r²SCAN+rVV10 run on rutile-type TiO2 with 2 substitutional Ca on the Ti sublattice and 2 vacancies on the O sublattice per 8-formula-unit cell, lowest arrangement found, stress-free, space group Ima2, the ideal rutile cell's axes a ≤ b (remark: not checked against measurements; the rutile cell is probably only metastable; the rutile cell is partly reconstructed) finished: a = 4.739 Å, lattice constant b = 4.739 Å, c = 3.204 Å, volume per formula unit = 35.44 Å3, max. cell-angle deviation from 90° = 9.9 °
RPBE//rev-vdW-DF2 run on reaction Mo(C6H6)2* → Mo(cyclo[CCHCHCHCHCH])(C6H6)* + H* on Mo(110) precovered with 1.1 C6H6 per nm², in-plane cell area 1.75 nm² (remark: the reactant is unbound in this method, so this means little) finished: barrier height from the adsorbed reactant to the transition state = 0.84 eV
HSE06-D3(BJ)//r²SCAN+rVV10 run on otherwise H-covered 4H-SiC(0001) with bilayer steps, reaction C2H4(g) → C2H4* (addition to dangling bonds; one C atom bonds to each site) at an atom of a step's edge and the lower terrace's nearest (bare C and bare Si), 2.62 nm² cell (remark: not checked against measurements) finished: E_ads of the unreacted molecule (negative = bound) = -0.31 eV, overall reaction energy, from the separated reactants to the product = -4.19 eV
HSE06-D3(BJ)//r²SCAN+rVV10 with a CCSD(T) cluster correction run on α-cristobalite SiO2 cut along the (101) plane and hydroxylated to 4.9 Q³ Si–OH groups per nm², etch step (*O)SiF3 + HCl(g) → *OH + SiClF3(g) (HCl breaking the last Si-O back bond), simulation cell of 1.63 nm² (remark: not checked against measurements) finished: adsorption energy ΔE_ads of the unreacted species (more negative = more strongly bound) = -0.40 eV, reaction energy from separated reactants to separated products = 0.64 eV, ΔE_rxn from isolated reactants to adsorbed products (before desorption) = 0.31 eV, desorption energy of the gas-phase product = 0.33 eV
transition-state theory on optB88-vdW//r²SCAN+rVV10 run on Cu(111) (clean surface), reaction Hf(OiPr)4 → C12H27HfO4* + H* (by C-H scission; Hf(OiPr)4 = tetraisopropoxohafnium), 1.48 nm² supercell, gas pressure 10 Pa (remark: r2SCAN+rVV10 missed its lab check on sticking probabilities; with estimated vibrations) finished: Arrhenius Ea of the reaction from the adsorbed state at 250 °C = 0.95 eV, log10(k/s⁻¹) from the adsorbed state at 250 °C = 2.7, log10 of the reverse rate constant in s⁻¹ at 250 °C = 9.1, log10 of the reaction probability per surface collision at 250 °C = -1.0
DD-PBE0 run on (N2)_i in amorphous In–Ga–Zn–O (In:Ga:Zn = 2:1:2), at a site beside a void where it rests at charge 0 as an N2 molecule, with N bonded to In at 2.48 Å, and N bonded to Zn at 2.38 Å, Fermi level at the conduction band minimum, against N2 gas (remark: a learned potential made the glass; not checked against measurements; without dispersion; one site in one model; includes a lasting rearrangement of the glass) finished: E_f (q = 0) = 1.53 eV
PBE0-D3(BJ) run on gas-phase reaction Nb(CF3)Cl4 → NbCl4 + CF3 finished: length of the Nb-C bond to the dissociating ligand before dissociation = 2.264 Å, total Wiberg-Mayer bond index to the leaving ligand = 0.71, relaxed force constant (1/compliance constant) of the scissile bond = 150 N/m, q_Bader(leaving ligand) in the reactant = -0.43 e, De to unrelaxed fragments = 210 kJ mol⁻¹
HSE06 + Boltzmann transport with a constant mean free path run on covellite cupric sulfide, r2SCAN lattice parameters and atomic positions (remark: the same calculation in r2SCAN missed its lab check; so anisotropic that a polycrystal's value can lie far from the mean) finished: single-band carrier concentration at 295 K from the absolute value of the mean RH = 1.30 ×10²² cm⁻³, Hall-effect mobility at 295 K per nm of carrier mean free path = 2.18 cm²/(V s)